| Formula | System | Theory | Remark | Result |
|---|---|---|---|---|
| hydrogen interstitial (H_i) in a-In-Ga-Zn-O with In:Ga:Zn = 3:1:1 | N = 168 atoms, sample 5, EF − E_CBM = 0, with respect to ½H2 | HSE06 (relaxed in HSE06) | a learned potential made the glass; not checked against measurements; includes a lasting rearrangement of the glass | formation energy at the energetically preferred site for a hydroxyl beside a pair of trapped electrons, net charge -1 -0.12 eV |
| amorphous-phase InGaZnO4 | Zn atom (with a share of the trapped electrons; neighbours O at 1.85, 1.88 and 1.95 Å; nearest metal In at 2.89 Å; 3.29 Å from the defect) at an O vacancy (charge 0; the missing O was bonded to 2 Ga and 1 Zn; nearest metals In at 2.1 Å, Zn at 2.1 Å, Ga at 2.2 Å, Ga at 2.9 Å and In at 3.2 Å) | LAK ΔSCF on r²SCAN geometries | not checked against measurements; a learned potential made the glass | Zn 2p BE shift vs. mean Zn BE of the defect-free film 0.37 eV |
| (2×2)-O/Ru(0001) (0.25 ML, hcp hollow) | Si atom (in ClHSi; bonded to H and Cl, and to O and 2 Ru of the surface) of reacted SiH3Cl (split into ClHSi (on O and Ru) and 2 × H (on Ru)), θ = 0.99 nm⁻² | PBEsol ΔSCF on r²SCAN+rVV10 geometries | its lab check passed, but had no case like this; other products may be lower | BE(Si 2p3/2) relative to the Fermi edge with single-line experimental calibration 100.33 eV |
| monoclinic hafnium dioxide | molybdenum in an interstitial position, charge -3, spin 1/2, about C1 symmetry, nucleus: O with 3 Hf at 2.01 to 2.14 Å, 3.1 Å from the atom with the most spin | HSE | this charge is never the stable one | smallest-magnitude principal value of the ¹⁷O hyperfine tensor -13.5 MHz; ¹⁷O HFC principal value Aii (second largest in magnitude) -13.6 MHz; ¹⁷O principal hyperfine coupling constant (largest in magnitude) -29.9 MHz; core contribution to the ¹⁷O Fermi contact term 4.21 MHz |
| Ba-doped SrTiO3 perovskite (3 Ba replacing Sr per 4 f.u.) | lowest arrangement found, (111) film at +2% biaxial strain, space group Pm, pseudocubic axes a ≤ b ≤ c, single domain at 0 K and fixed strain | DFT-LDA | the same calculation in r2SCAN+rVV10 missed its lab check; for one orientation of the dopants; the cell is polar, so this may be a frozen ferroelectric's response; omits the quantum motion that keeps real SrTiO3 non-polar | cross-plane relative permittivity εr from the D–E chord between ±1 MV/cm 60.7; through-thickness polarization induced by a 1 MV/cm field (polarity with the weaker response) 5.23 μC cm⁻²; stored energy density at an out-of-plane field of 1 MV/cm in the stiffer direction 2.64 J/cm³ |
| an adlayer of atomic C on Sc/Si-terminated ScSi(010) (axes c < a < b) | 1.16 nm² cell | rev-vdW-DF2 | - | work function at an adsorbate density of 0.9 nm⁻² 2.95 eV; average net Bader charge on each adsorbate at 0.9 nm^-2 -2.37 e |
| w-AlN:Nd with Nd at 33.3% of cation sites | unstressed single-domain crystal, disorder represented by a single Al32Nd16N48 quasirandom cell | r²SCAN | not checked against measurements | elastic tensor component C11 220 GPa; elastic tensor component C12 115 GPa; elastic tensor component C13 106 GPa; elastic tensor component C33 237 GPa; elastic tensor component C44 54 GPa |
| trigonal tellurium | chromium in an interstitial position | DD-RSH-CAM | an unsure finite-size correction; a lower state may be missing; spin-orbit coupling matters here, and is left out; less sure for a partly filled d or f shell; a charge may not be stable; this method missed its lab check | charge-state transition level (2+/+) referenced to the VBM 0.15 eV; charge-state transition level (2+/+) under the CBM 0.29 eV |
| amorphous In-Ga-Zn oxide (In:Ga:Zn = 3:1:2) | O atom (neighbours Zn at 1.99 Å (which has 4 O), In at 2.14 Å (5 O), In at 2.30 Å (5 O), In at 2.39 Å (4 O); 2.97 Å from the defect) at an O vacancy (charge 0; the missing O was bonded to 3 In and 1 Zn; nearest metals Zn at 1.5 Å, In at 2.0 Å, In at 2.4 Å, In at 2.7 Å and In at 3.4 Å), 1 eV broadening, energy scale calibrated to ZnO's measured peak | r²SCAN with a full core hole | not checked against measurements; a learned potential made the glass; includes a lasting rearrangement of the glass | O K-edge XAS peak cross-section (1st of 2 peaks) 0.76 Mb; oxygen K-edge photoabsorption cross section at peak 2 of 2 0.88 Mb |
| Mo deposition via MoCl5(g) + 5/6 B2H6(g) → Mo(s) + 5/3 BCl3(g) + 5/2 H2(g) | - | CCSD(T) with measured sublimation enthalpies | - | reaction enthalpy ΔH at T = 298 K -3.39 eV |
| additional Ru atom in phosphosilicate glass (PSG) containing one P atom for every eight Si atoms | q = +1, ensemble mean over amorphous models, lowest-energy site in each | r²SCAN | this method missed its lab check; the glass is a bond-switching model | nearest-neighbour distance from Ru 2.16 Å |
| interstitial H near the interface of amorphous HfO2 on amorphous SiO2 | 4.0 Å into the amorphous HfO2 from interface 2, bonded to 1 O at charge +1, bonded to 3 Hf at charge -1 | HISS | one site in one model; a metastable level in HSE06; the H stays a proton, with its electrons on the stack's own atoms; not converged with the cell's size; the same calculation in HSE06 missed its lab check | (+1/0) charge transition level above the a-HfO2 VBM 5.64 eV |